Computed values

missing O atom with 2 H atoms added, near the boundary of amorphous HfO2 on amorphous SiO2, depth in a-HfO2 = 5.5 Å, relative to interface 1 / HSE (remark: one site in one model; the passivant doesn't stay bonded at the defect; this method missed its lab check) / defect level (+4/+2) above EV of a-HfO2 2.93 eV